BaCaTi2O6 (P4/mmm), +1% uniaxial strain along [110] by rVV10 → calculated band gap 1.76 eV
Sn<sub>3</sub>GeSi<sub>2</sub> (P3m1, #156) by PBEsol → calculated band gap 0.00 eV
beta-silicon nitride, +0.5% (0001) biaxial strain by GFN1-xTB (tight binding) → calculated band gap 4.74 eV; vs experiment: unstrained Si3N4 (amorphous): band gap 5.0 eV (298 K)
Ca<sub>2</sub>Sn<sub>2</sub>O<sub>5</sub>Te (I422, #97), at 2 gigapascals by r²SCAN+rVV10 → calculated band gap 0.00 eV
Ga<sub>2</sub>AlBAs<sub>4</sub> (Pm, #6), at 3 gigapascals by HSE06@PBE → calculated band gap 1.21 eV
Mg<sub>8</sub>S<sub>4</sub>Se<sub>3</sub>Te (P3m1, #156), +1.5% (0001) biaxial strain by r²SCAN → calculated band gap 2.00 eV
hexagonal-diamond germanium, +3.6% (10-10) biaxial strain by PBEsol → calculated band gap 0.00 eV
Pd6Ge2Si (P-6), -1.2% biaxial strain in the (0001) plane by PBEsol → calculated band gap 0.00 eV